Simulation summary

At the DFT-PBEsol level, Ge2Ga2Te5 (No. 164) (remark: doubtful: it includes the strain energy of another functional's geometry) shows an E_f of -0.2 eV/atom.
According to DFT-PBEsol, MnCoSn2O6 (No. 146) (-2.4% (0001) biaxial strain) has a magnetization M of 0.2 μB/atom.